Computed values

clean β-Si3N4(0001) slab, N atom (in C8H19N2Si; bonded to C and Si, and to Si of the surface; N-C 1.53 Å, N-Si 1.84 Å, N-surface Si 1.77 Å) of reacted SiH2(NHtBu)2 (split into C8H19N2Si (on N and Si), H (on Si) and 2 × H (on N)), coverage 0.67 per nm² by r2SCAN on r2SCAN+rVV10 geometries (remark: the surface is metastable, as it has a lower form; other products may be lower) -> N Bader charge (ground state) -1.84 e, net Bader charge of the core-ionized nitrogen atom, core-hole charge included -1.49 e, Bader electron gain ΔN of the adsorbate in response to core ionization (overestimates the transferred charge) 0.28
bare AlN(10-10), surface N atom (bonded to 3 Al, and to C of the adsorbate; 0.2 Å above the adsorbate-free surface's top heavy atom) beside intact adsorbed hexafluoroacetylacetone (enol), coverage 1.08 per nm² by r2SCAN on r2SCAN+rVV10 geometries (remark: at best metastable, as a reacted form is lower) -> N Bader charge (ground state) -1.85 e, net Bader charge of the core-ionized nitrogen atom, core-hole charge included -1.48 e